initially bare Al(110), then modified (added O: 2.2 per nm²), recoil ejection of Al from the surface, kick along the outward normal to the Al atom, which has 6 Al-Al and 2 Al-O bonds to the surface and lies 1.29 Å below the highest atom, 0.90 nm² cell at 0 K / r2SCAN molecular dynamics (remark: this method missed its lab check on differences between elements' cohesive energies; it probably has to squeeze past another atom) / threshold energy for recoil ejection 8.29 eV / threshold recoil energy normalized to the frozen-atom removal energy 1.54